monoclinic Cs2CdGeS2O2 (C2) / r²SCAN / orientationally averaged effective hole mass (harmonic average) 1.607 m₀
monoclinic Ti5Ru8Al3 (P2/m), substitutional Zn impurity at the Al site (ZnAl) (site 2 of 2), on 1 of 6 sublattice sites / HSE06 / average DOS within approximately ±0.4 eV of the Fermi level 0.288 states/eV per atom
orthorhombic SrScAgSeTe2 (Cmcm) / PET-OMAD-S+D3(BJ) (machine-learned potential) / modulus of rigidity (Hill average) 30.92 GPa / Hill-averaged Young's modulus 77.59 GPa / Poisson's ratio νH in the Hill approximation 0.255 / polycrystalline P-wave velocity 3.818 km/s / polycrystalline transverse sound velocity 2.189 km/s / ΘD (elastic) 248.8 K
triclinic NiPdF10 (P-1) / rev-vdW-DF2 / average DOS within approximately ±0.4 eV of the Fermi level 0.904 states/eV per atom / spin polarization near the Fermi level -24.65 % / maximum site-projected spin moment 1.174 μ_B / ΔH_mix relative to PdF5 (C2/c) and NiF5 (C2/c) 0.324 meV atom⁻¹